- (11-2)-oriented monoclinic Na<sub>2</sub>HfTeO<sub>6</sub> surface (space group P2<sub>1</sub>/c): DFT (r2SCAN) specific surface energy 1.53 J m⁻²
- (010)-oriented monoclinic barium tungsten oxide Ba<sub>4</sub>WO<sub>7</sub> surface (space group P2<sub>1</sub>/c): DFT (r2SCAN) (remark: perhaps lowered by a distortion) specific surface energy 0.62 J m⁻²
- (111)-oriented orthorhombic Ag-Cd-Al compound Ag<sub>4</sub>Cd<sub>2</sub>Al<sub>3</sub> surface (space group Amm2): DFT (r2SCAN) specific surface energy 0.71 J m⁻²
- (010)-oriented orthorhombic manganese cobalt boride MnCo<sub>2</sub>B surface (space group Pnma): DFT (r2SCAN) specific surface energy 2.63 J m⁻²
- (010)-oriented monoclinic NaCa<sub>12</sub>Sn<sub>4</sub>SbTe<sub>18</sub> surface (space group Cm): DFT (r2SCAN) specific surface energy 0.27 J m⁻²
- (111)-oriented cubic Sc-Zr-Pt compound Sc<sub>4</sub>Zr<sub>3</sub>Pt<sub>8</sub> surface (space group Pm-3m): DFT (r2SCAN) specific surface energy 1.35 J m⁻²
- (401)-oriented orthorhombic Ca-Au-Pb compound Ca<sub>5</sub>Au<sub>2</sub>Pb<sub>4</sub> surface (space group Pbam): DFT (r2SCAN) specific surface energy 0.66 J m⁻²
- (111)-oriented orthorhombic calcium magnesium tin sulfide CaMgSnS<sub>4</sub> surface (space group Pmc2<sub>1</sub>): r2SCAN+rVV10 specific surface energy 0.79 J m⁻²